First-principles data

niobium phosphide (NbP) [I41md, no. 109], -3% biaxial strain in the (110) plane by r²SCAN → E(ε) − E(0) 43.52 meV per atom, average in-plane stress (tensile positive) -15.11 GPa
TiTaNi2Al4 [Pmm2, no. 25], +2.25% shear strain between [001] and [010] by SevenNet-0 (machine-learned potential) (remark: doubtful: it relaxed to a cell whose proportions differ from the given one's by over 8%) → E(ε) − E(0) 0.518 meV per atom, shear stress τ 0.514 GPa
Ga4P3As [Amm2], +0.75% uniaxial strain along [100] by GFN1-xTB (tight binding) → E(ε) − E(0) 0.362 meV per atom, applied uniaxial stress (σ > 0 for tension) 0.682 GPa
C [R-3m], +0.8% biaxial strain in the (0001) plane by GFN1-xTB (tight binding) → E(ε) − E(0) 4.997 meV per atom, average in-plane stress (tensile positive) 11.30 GPa